First-principles data

At the LAK on r2SCAN geometries level, an O atom (bonded to 1 In and 2 Ga; to 2 In and 2 Ga without the defect; 3.22 Å from the defect) at interstitial H (charge +1; as a hydroxyl; nearest metals Ga at 2.3 Å, Ga at 2.4 Å, In at 2.8 Å, Ga at 2.9 Å and In at 3.0 Å) in a-InGaZnO (In:Ga:Zn = 1:2:1) (remark: such values missed their lab check; a learned potential made the glass; includes a lasting rearrangement of the glass) shows a C_Q (e²qQ/h) of ¹⁷O of 4.80 MHz.
At the r2SCAN+rVV10 level, In_5 on hydroxylated monoclinic HfO₂(1̄11) (2.3 terminal, 2.3 bridging OH per nm²) (most stable 3D or vertical isomer) shows a minimum intra-cluster In-In bond length of 2.80 Å, a d_min to surface O of 2.30 Å, a net Bader charge of the cluster of 0.66 e, a cluster net spin magnetic moment from Hirshfeld analysis of 0.7 μB and an adhesion energy relative to the free cluster frozen in its supported geometry (positive = bound) of 3.80 eV.
At the PBE0-D3(BJ)/SMD//B3LYP-D4 with 12 explicit outer waters level, the aqueous equilibrium [Sr(C2HO4)(H2O)6]⁺ ⇌ [Sr(C2O4)(H2O)6] + H⁺ (ligand, in any protonation state: oxalate) (remark: the same calculation in ωB97M-V/SMD missed its lab check; the method's mean absolute error on like measurements is 2.2 log units) shows a −log K_a at 25 °C of 1.3.
According to binary-encounter-Bethe (BEB) theory on G0W0 levels//ωB97X-D3(BJ), gaseous Al(OH)3 (name: trihydroxoaluminium) (remark: not checked against measurements) has a total electron ionization cross section at 200 eV of 7.12 Å², a total electron ionization cross section at 500 eV of 4.38 Å² and a total electron ionization cross section at 1000 eV of 2.71 Å².
According to GGA-PBEsol, H at the Cu(111)/Mo(110) coincidence interface (interfacial solute density of one atom per 1.11 nm², 10:8 surface cells in coincidence at 5.3°, molybdenum layer strained by 0.3% and -1.7%) (remark: not checked against measurements; an idealized interface, with no sites tried inside the Mo) has a segregation energy at the most stable site, relative to an interstitial site in bulk Cu (negative = favorable segregation) of -0.39 eV.
At the rev-vdW-DF2 level, CH3 adsorbed on Al-terminated θ-CuAl2(001) precovered with 1.1 iPr-amd per nm² (1.83 nm² cell, iPr-amd: N,N'-diisopropylacetamidinate) (remark: this method missed its lab check on clean surfaces) shows a ΔE_ads (negative for stable adsorption) of -2.33 eV.
At the r2SCAN ΔSCF level, Na on Cu's site next to interstitial H in Cu2O [Pn-3m] (charge +1, atom: O with 1 H at 0.98 Å, 3 Cu at 1.90 to 1.96 Å and 1 Na at 2.32 Å, 1.0 Å from the defect) (remark: such values missed their lab check) shows an O 1s BE shift vs. pristine crystal of 2.36 eV, an initial-state O 1s binding-energy shift with respect to the pristine crystal of 1.70 eV and a final-state contribution to the O 1s core-level shift relative to the perfect crystal of 0.66 eV.
According to HSE06 on r2SCAN geometries, an O atom (bonded to 4 In; 3.15 Å from the defect) at an O vacancy holding one H (charge -1; as H on metal; the missing O was bonded to 3 In and 1 Zn; nearest metals In at 2.0 Å, Zn at 2.2 Å, In at 2.3 Å, In at 2.3 Å and Ga at 3.0 Å) in a-InGaZnO (In:Ga:Zn = 3:1:1) (remark: such values missed their lab check; a learned potential made the glass; it may ionize in a larger cell; metals trap two of the electrons, and in HSE06 such forms are almost never as stable as charge +1; includes a lasting rearrangement of the glass) has a C_Q (e²qQ/h) of ¹⁷O of -1.57 MHz.